Calculated properties

Pb2SeTe in R-3m (at 1 GPa) was studied in DFT (PBEsol), where its volume equals 30.1 Å³ per atom.
Within DFT (PBE), cubic LiPt₂ in Fd-3m, No. 227 is found to have a shear modulus (Hill average) of 70.85 GPa, a Young's modulus (Hill average) of 181.3 GPa, an elastic constant C11 of 199.8 GPa, an elastic constant C12 of 105.8 GPa, an elastic constant C44 of 93.29 GPa and a Poisson's ratio (Hill average) of 0.280.